loss of H⁺ from the monoanion C2H3O2S⁻ to form the dianion C2H2O2S²⁻ in water, ligand, in any protonation state: thioglycolate / r²SCAN-D4/SMD//B3LYP-D4 with 12 explicit outer waters (remark: the method's mean absolute error on like measurements is 2.0 log units) / pKa at 25 °C 6.0
Mo in Im-3m, r2SCAN structure / r²SCAN / product ρλ of resistivity and mean free path (constant mean free path) 6.23 ×10⁻¹⁶ Ω m²
beta-Si3N4, Sb dopant on a Si site, net spin 0 μB at charge +1 and 1 μB at charge 0 / DD-r²SCAN (remark: one charge is never the lowest (negative U); such values missed their lab check) / relaxation energy (charge +1, from the geometry of charge 0) 1.38 eV / Huang Rhys factor (charge +1, from the geometry of charge 0) 30 / effective phonon energy (charge +1, along the +1/0 configuration coordinate) 41 meV / relaxation energy (charge 0, from the geometry of charge +1) 1.29 eV / Huang Rhys factor (charge 0, from the geometry of charge +1) 28 / effective phonon energy (charge 0, along the +1/0 configuration coordinate) 41 meV
oxygen at the coincidence-lattice interface of iridium (111) with the (0001) face of β-phase Si3N4, one solute atom per 1.60 nm², matched at 25:3 surface cells, rotated by 30°, Si3N4 strained by 3.2% and 3.2% / r²SCAN (remark: this method missed its lab check; an idealized interface, with no sites tried inside the Si3N4) / Rice-Wang change in the work of separation per solute atom (negative if embrittling) (solute on the Ir fracture surface) 0.19 eV / change in the work of separation per area (solute on the Ir fracture surface) 0.02 J/m²
gas-phase reaction SeEt2 + HF → SeEtF + C2H6 / PBE0-D3(BJ) (remark: not checked against measurements; the barrier from the reactants' complex may be much higher) / activation enthalpy at 298 K (one step, from separated reactants) 283.7 kJ/mol / activation entropy at 298 K and 1 bar (one step, from separated reactants) -129 J/(mol K)
one In atom on free-standing monolayer 1H-MoS2 with a 21.8° tilt boundary of pentagons and heptagons, with Mo-Mo bonds / rev-vdW-DF2 on r²SCAN+rVV10 geometries (remark: the same calculation in r2SCAN+rVV10 missed its lab check) / binding energy (at its deepest site, against the free atom, positive if bound) 2.67 eV / energy relative to the free atom (at the transition state for passing through) 0.57 eV / energy relative to an adatom on the pristine sheet (at its deepest site) -1.40 eV / energy relative to an adatom on the pristine sheet (at the transition state for passing through) 1.84 eV
phosphorus segregated at the Mo(110)∥Si-terminated 3C-SiC(111) coincidence interface, one solute atom per 0.84 nm², matched at 6:5 surface cells, rotated by 19.5°, SiC strained by 2.3% and 0.2% / r²SCAN (remark: this method missed its lab check; an idealized interface, with no sites tried inside the SiC) / Rice-Wang change in the work of separation per solute atom (negative if embrittling) (solute on the Mo fracture surface) -1.35 eV / change in the work of separation per area (solute on the Mo fracture surface) -0.26 J/m²
the reaction AlH2F* → AlHF* + H* on Al/Ir-terminated IrAl(110) / RPBE//rev-vdW-DF2 / energy of the transition state relative to the gas-phase reactant -2.97 eV
gaseous HfCp2(OH)2, name: bis(cyclopentadienyl)dihydroxohafnium / ωB97M-V//ωB97X-D3(BJ) (remark: not checked against measurements; more diffuse functions might bind the anion more; the ion is at best metastable) / adiabatic electron affinity -0.52 eV / anion vertical detachment energy 0.17 eV
amorphous HfO2 with 6.7 OH per nm², reaction O-H* + HfCp2Cl2 → O-Hf(C5H5)Cl2* + CpH (HfCp2Cl2 = dichlorobis(cyclopentadienyl)hafnium) at a full inhibitor layer of bis(dimethylamino)dimethylsilane (bound by SiMe2(NMe2)2 + H* → SiC4H12N* + C2H7N; 1.7 per nm²), 1.19 nm² cell, gas at 10 Pa / transition-state theory on HSE06-D3(BJ)//r²SCAN+rVV10 (remark: not checked against measurements; from a constrained structure, not a true saddle; includes a rearrangement of the surface; one patch of a glass that a learned potential made; with estimated vibrations) / log10 of the net rate per site in s⁻¹, ignoring competing reactions (150 °C) -24.5 / log10 of the net rate per site in s⁻¹, ignoring competing reactions (250 °C) -20.2 / log10 of the net rate per site in s⁻¹, ignoring competing reactions (350 °C) -17.3
amorphous SrTiO3, reaction Sr-O + H2O → Sr-OH + H-O of one molecule with one Sr-O bond, lowest found in a search over such bonds / r²SCAN on r²SCAN+rVV10 geometries (remark: barely checked against measurements; a learned potential made the glass; probably about 0.2 eV too low, to judge by coupled cluster on molecules; the search is unsure in glasses with a metal; the attacked bond doesn't fully break) / transition-state energy (relative to the free gas and the empty glass) -0.85 eV
ZrCl4 on the fully Si–H terminated 4H-SiC(0001) surface, coverage 1.02 per nm², intact / RPBE-D3//r²SCAN+rVV10 (remark: not checked against measurements) / adsorption energy (negative if bound) -0.37 eV